* K4BeP2 in R-3m, (11-20) surface, 5.5 Å film: r2SCAN E_surf 0.28 J m⁻²
* ordered CoGa0.8Al0.2 (110) surface in #123, 8.0 Å thick: HSE06 (remark: doubtful: it includes the strain energy of another functional's geometry) E_surf 1.91 J m⁻²
* chalcopyrite Ga0.5Al0.5As (110) surface, 10.0 Å thick: mBEEF (remark: doubtful: it includes the strain energy of another functional's geometry) E_surf 0.77 J m⁻²
* Pd3CuGa2 (110) surface in #123, 4.4 Å thick: r2SCAN E_surf 1.09 J m⁻²
* Sc2Pd2Ge3 (110) surface in #63, 7.8 Å thick: HSEsol (remark: doubtful: it includes the strain energy of another functional's geometry) E_surf 1.53 J m⁻²
* CoCuAl2 (110) surface in #225, 4.1 Å thick: r2SCAN+rVV10 E_surf 1.86 J m⁻²
* Y3AlN (110) surface in #63, 13.6 Å thick: PET-MAD-S 1.6 (machine-learned potential) E_surf 1.15 J m⁻²
* RbBeF3 (001) surface in #19, 6.3 Å thick: r2SCAN+D3(BJ) E_surf 0.22 J m⁻²
* V5Ge (010) surface in #65, 12.2 Å thick: r2SCAN E_surf 3.19 J m⁻²
* MgMo4Ir5 (110) surface in #123, 7.8 Å thick: SevenNet-l3i5 (machine-learned potential) E_surf 2.39 J m⁻²
* ZrNiGe in Pnma, (010) surface, 5.8 Å film: r2SCAN E_surf 2.24 J m⁻²
* Mg3Sc3Pd2Au (10-10) surface in #189, 6.2 Å thick: HSE06 (remark: doubtful: it includes the strain energy of another functional's geometry) E_surf 1.24 J m⁻²